fcc Cu Σ19(331)[1-10] STGB containing a solute Ag atom, most stable site, one solute atom per 1.11 nm² | r²SCAN | nearest Cu neighbour distance from the Ag solute: 2.46 Å | Bader charge of the Ag solute: -0.10 e | Voronoi volume of the Ag solute: 13.9 Å³